According to DFT-r2SCAN, substitutional Si on the B site in a sheet of BN (boron nitride) (1 in 16) (remark: doubtful) has an E_vac − E_CBM of 2.4 eV. At the revPBE+D3(BJ) level, LiSbSe₂ (010) (P2₁/m) (14.4 Å film) shows an E_vac − E_CBM of 4.4 eV. According to AM05, Sn₄GeSeTe₄ (112̄0) (R3m) (6.5 Å film) has an E_vac − E_CBM of 4.0 eV. According to SCAN, a sheet of 3R-MoSSe (R3m) (4 layers) (remark: doubtful) has an E_vac − E_CBM of 3.7 eV.